Computed values

| Compound | Case | Method | Remark | Result |
|---|---|---|---|---|
| 4H-SiC (0001) surface with all dangling bonds capped by H | reaction SiH2(g) + H* → SiH3* (insertion in a surface bond) at a surface Si atom, periodic surface cell, 0.98 nm² | ωB97M-V//r²SCAN+rVV10 | not checked against measurements; a structure isn't fully relaxed | product energy referenced to the separated reactants -0.73 eV |
| silanol-terminated SiO2 (α-cristobalite, (101) face) with 4.9 single ≡Si–OH sites per nm² | Hf atom (in C2H7HfO2; bonded to H and 2 O, and to 2 O of the surface) of the adsorbed product of the step O-Hf(OMe)3* → O-HfH(OMe)2* + H2C=O (earlier: Hf(OMe)4 monomer binds at O-H and loses OMe as MeOH), adsorbate coverage of 0.61 per nm² | HSE06 ΔSCF on r²SCAN+rVV10 geometries | not checked against measurements; the product may have lower forms; less sure for a transition metal in a compound | core-level Hf 4f7/2 binding-energy shift (relative to Hf bonded to 4 O in gaseous Hf(OMe)4) 0.75 eV |